When a Hf atom (in C6H17HfN2; bonded to H and 2 N, and to 2 O of the surface) of the adsorbed product of the step O-Hf(NEtMe)3* → O-HfH(NEtMe)2* + MeN=CHMe (earlier: Hf(NEtMe)4 binds at O-H and loses NEtMe as HNEtMe) on ($\bar{1}$11)-oriented monoclinic HfO$_2$ after surface hydroxylation (2.3 × 10¹⁴ terminal and 2.3 × 10¹⁴ bridging OH groups/cm²) (surface concentration Γ = 0.76 nm⁻²) is calculated with HSE06 ΔSCF on r2SCAN+rVV10 geometries (remark: its lab check passed, but had no case like this; the product may have lower forms; less sure for a transition metal in a compound), the core-level Hf 4f7/2 binding-energy shift (relative to the substrate's own line) is -0.77 eV.